Simulation summary

2H-MoSe2 (P63/mmc) with Re on 12.5% of the Mo sites (2.0×10²¹ cm⁻³), bulk layered crystal, periodic array of neutral dopants, at the undoped r2SCAN+rVV10 lattice, no spin-orbit coupling; r²SCAN on r²SCAN+rVV10 geometries (remark: not checked against measurements); energy of the conduction valley at 0.25 of the way from K to H relative to the band edge (undoped host): 0.179 eV; depth of the valence valley at K below the valence band edge (undoped host): 0.323 eV; change on doping in the depth of the valence valley at K below the valence band edge: 0.006 eV
the reaction cyclo[CH2CH2CH2CHCH2CH2CHCH]* → cod* + H* on Rh(111), cod: 1,5-cyclooctadiene; harmonic transition-state theory on optB88-vdW//rev-vdW-DF2 (remark: the same calculation in rev-vdW-DF2 missed its lab check on barriers); log10 of the forward rate coefficient in s⁻¹ at 200 °C: 7.9; log10 of the forward rate coefficient in s⁻¹ at 300 °C: 8.8; log10 of the forward rate coefficient in s⁻¹ at 400 °C: 9.5; 300 °C reverse rate constant per site at unit coverages, log10(k/s⁻¹): 6.0